Ir2RuY4 (R-3m, rhombohedral), neutral Y-on-Ru antisite, simulation box of 28 atoms by vdW-DF => density of states within about 0.4 eV of the Fermi energy 0.591 states/eV per atom
YF3 (P-3c1), neutral F vacancy (next to 6 F and 3 Y), 24-atom cell by PBEsol => M_tot per cell 1 μ_B, maximum atom-resolved spin moment 0.074 μ_B